HSE06 with spin-orbit coupling gives GaAl6Sb7 (gallium aluminum antimonide) (R3) a calculated VBM–CBM gap of 1.47 eV.
a fit to the RPA's screening (on r2SCAN's bands) predicts that SbPS4 (P-1) has a reciprocal screening length of 1.20 Å⁻¹.